Computed values

Task: estimate the vdW-DF-cx result for GeSn2Se6 (C2/m, no. 12).
Answer: E_f -0.30 eV/atom

Q: What does LDA give for ZnTl2SnAs4 (I-42m)?
A: The E_f is 0.00 eV/atom.

Task: estimate the r2SCAN result for SnHf2SiO8 (Cmmm).
Answer: E_f -2.97 eV/atom

Q: What does PBEsol give for NiInSn (Ima2)?
A: The E_f is -0.19 eV/atom.

Q: What does r2SCAN+SOC give for Ti3C2Ta (P6_3/mmc, no. 194)?
A: The E_f is -0.71 eV/atom.

Task: estimate the LDA result for WRu2Cu (Fm-3m, no. 225).
Answer: E_f 0.11 eV/atom

Q: What does BLYP give for Ir2AuZn4 (Cmmm, no. 65) (remark: doubtful: it includes the strain energy of another functional's geometry)?
A: The E_f is -0.21 eV/atom.

Q: What does LDA give for LaGa4 (I4/mmm, no. 139)?
A: The E_f is -0.53 eV/atom.

Task: estimate the HSE06 result for In3GaP2As2 (P3m1) (remark: doubtful: it includes the strain energy of another functional's geometry).
Answer: E_f -0.35 eV/atom

Task: estimate the SOGGA11 result for Rh2PtCu3 (Amm2).
Answer: E_f 0.02 eV/atom

Task: estimate the r2SCAN result for WMoRu (P4/nmm, no. 129).
Answer: E_f 0.11 eV/atom

Task: estimate the PBEsol result for CdPt3O6 (Cmmm).
Answer: E_f -0.77 eV/atom